Crystal & Space group & Case & experimental value & Functional & Calculated electronic band gap [eV] \\
\hline
PbSe$_{2}$ & No. 140 & - & - & DFT-HSE06 & 0.26 \\
Hf$_{3}$Si$_{2}$ & No. 127 & (001) biaxial strain, ε = -0.5% & - & DFT (LDA) & 0.00 \\
Zr$_{2}$SiAsTe$_{2}$ & No. 115 & (001) biaxial strain, ε = +1.5% & - & r²SCAN+D3(BJ) & 0.00 \\
HfTiGaC & No. 164 & - & - & DFT-HSE06 & 0.00 \\
Ca4MgTe5 & Immm & +1% biaxial strain in the (001) plane & - & DFT-HSE06 & 2.42 \\
ZnSe & No. 156 & (0001) biaxial strain, ε = +3% & unstrained ZnSe (phase not stated): band gap 2.82 eV (direct (Γ), extrapolated to 0 K) & DFT-HSE06 & 2.14 \\
Ba2AlNbO6 & Fm-3m & +2.4% uniaxial strain along [111] & - & DSH & 5.48 \\
Ba$_{2}$CdTe$_{2}$F$_{2}$ & No. 115 & - & - & DFT (LDA) & 1.67 \\
TiRu2AgAl2 & Cmmm & on the lattice of TiRu2RhAl2 & - & DFT-PBEsol & 0.00 \\
ZrTiBr$_{8}$ & No. 3 & - & - & HSE06+D3 & 3.10 \\
Li2ZrF6 & P-31m & - & - & GW (G₀W₀@HSE06) & 11.80 \\
LaHf$_{2}$Al$_{4}$ & No. 139 & - & - & HISS+SOC & 0.00 \\
Ta$_{3}$Cr & No. 71 & same cell size and shape as V$_{3}$Cr & - & DFT-HSE06 & 0.00 \\
Mg$_{2}$AgAl & No. 194 & - & - & DFT-HSE06 & 0.00 \\
Ti$_{4}$AgAl$_{5}$ & No. 123 & - & - & DFT-HSE06 & 0.00 \\
Y$_{2}$In$_{2}$Se$_{3}$S$_{3}$ & No. 8 & - & - & DD-r²SCANH & 2.01 \\
Cd$_{2}$Zn$_{2}$SSe$_{3}$ & No. 38 & - & - & DFT-HSE06 & 1.84 \\
Pb2SnGeP4 & I-4 & - & - & SCAN0 & 0.90 \\
Ge$_{3}$SbGaTe$_{6}$ & No. 160 & - & - & rev-vdW-DF2 & 0.00 \\
MgCdZn$_{2}$TeSe$_{3}$ & No. 8 & - & - & MGGAC & 2.51 \\
CaPdGa$_{2}$Ge & No. 107 & - & - & DFT-HSE06 & 0.00 \\
HfRh$_{2}$Pt & No. 123 & same cell size and shape as HfRh$_{2}$Ni & - & DFT-HSE06 & 0.00 \\
CsInO$_{2}$ & No. 166 & - & - & DFT (LDA) & 2.03 \\
TaVMoRu & No. 216 & - & - & DFT-PBEsol & 0.00 \\